Computed values

* alpha-CO: HSE06+D3 (remark: doubtful: two programs disagree under rev-vdW-DF2) shortest distance from O to its first shell of neighbours 1.131 Å, longest distance from O to its first shell of neighbours 1.131 Å
* BiKSSe (Cm, #8): DFT-HSE06 theoretical band gap 1.93 eV
* ZrTe2 (P63mc, #186), +2.4% uniaxial strain parallel to [11-20]: r2SCAN+D3(BJ) (remark: doubtful: the cell may not be fully relaxed) shortest distance from Zr to its first shell of neighbours 2.893 Å, longest distance from Zr to its first shell of neighbours 2.920 Å
* Pd6SbTe2 (I4mm, #107), under 2.5 GPa pressure: DFT-r2SCAN density of states within about 0.2 eV of the Fermi level 0.497 states/eV per atom